InB4Sb5 (Cm) by r2SCAN → formation energy from the elements 0.36 eV per atom
FeCoMn2 (F-43m) by r2SCAN (remark: doubtful) → formation energy from the elements 0.04 eV per atom
AgGaSn (I4mm) by PBE (remark: doubtful: it includes the strain energy of another functional's geometry) → formation energy from the elements 0.07 eV per atom
ordered PbHf0.5Ti0.5O3 (P4/mmm) by PBEsol (remark: doubtful: it includes the strain energy of another functional's geometry) → formation energy from the elements -2.41 eV per atom
LaH2F (P4/mmm) by PBEsol → formation energy from the elements -1.40 eV per atom
MnFe2Ni5 (C222) by LDA (remark: doubtful: it includes the strain energy of another functional's geometry) → formation energy from the elements 0.04 eV per atom
Pd2Ni5 (C2/m), spins ferromagnetic by LDA (remark: doubtful: it includes the strain energy of another functional's geometry) → formation energy from the elements 0.06 eV per atom
ordered SnZr0.5Ti0.5O3 (I4mm) by PBE (remark: doubtful: it includes the strain energy of another functional's geometry) → formation energy from the elements -2.30 eV per atom
HfAsI (P3m1) by PBE+D3(BJ) → formation energy from the elements -0.82 eV per atom
MgCoO2 (P3m1) by PBE (remark: not the ground state) → formation energy from the elements -1.65 eV per atom
MnRuCo2Pb2 (P-3m1) by PBE → formation energy from the elements 0.37 eV per atom
BaCdSnH2 (P3m1) by MACE-MPA-0 (machine-learned potential) → formation energy from the elements -0.40 eV per atom
Pb2F2ClBr (P4mm) by PBE → formation energy from the elements -1.76 eV per atom
B2Al4AsPSb4 (P3m1) by PBE → formation energy from the elements 0.03 eV per atom
KMgYH6 (P3m1) by r2SCAN → formation energy from the elements -0.34 eV per atom
La3AlO6 (P3m1) by SevenNet-0 (machine-learned potential) → formation energy from the elements -3.06 eV per atom
NbSi4C5 (I-4m2) by PET-OMat-S (machine-learned potential) → formation energy from the elements -0.07 eV per atom
ordered Ta0.5Nb0.5N (P4/mmm) by optB88-vdW → formation energy from the elements -1.05 eV per atom
GaBP2 (P3m1) by PET-OMAD-S (machine-learned potential) → formation energy from the elements -0.17 eV per atom
ordered Ge1.5Si1.5N4 (R3) by PET-OMAD-S (machine-learned potential) → formation energy from the elements -0.65 eV per atom
Ni3Cu3Si2 (Pmm2) by r²SCAN+rVV10 (remark: doubtful: it includes the strain energy of another functional's geometry) → formation energy from the elements -0.25 eV per atom
TaLi2 (Cmmm) by MACE-MPA-0 (machine-learned potential) → formation energy from the elements 0.40 eV per atom
InGa2N3 (P3m1) by r2SCAN → formation energy from the elements -0.39 eV per atom
AuBiSeTe (R3m) by PBEsol → formation energy from the elements -0.03 eV per atom
ordered ReS1.5Se0.5 (P-3m1) by PET-OMat-S (machine-learned potential) (remark: doubtful: it includes the strain energy of another functional's geometry) → formation energy from the elements -0.21 eV per atom
Co4Ni3Cu (Pmmm) by optB86b-vdW (remark: doubtful: it includes the strain energy of another functional's geometry) → formation energy from the elements 0.08 eV per atom
ZrSeTe, two-dimensional crystal by LDA (remark: doubtful: it includes the strain energy of another functional's geometry) → formation energy from the elements -0.90 eV per atom
Ge2ZrHfO6 (Pmm2) by rev-vdW-DF2 (remark: doubtful: it includes the strain energy of another functional's geometry) → formation energy from the elements -2.51 eV per atom
ordered CdSe0.75Te0.25 (P4/mmm) by rev-vdW-DF2 → formation energy from the elements -0.41 eV per atom
Li2ZrMoO6 (R3) by SCAN (remark: doubtful: it includes the strain energy of another functional's geometry) → formation energy from the elements -2.73 eV per atom
ScB5As6 (Amm2) by rev-vdW-DF2 → formation energy from the elements 0.46 eV per atom
ordered Sn0.75Si0.25C (P-43m) by r2SCAN → formation energy from the elements 0.50 eV per atom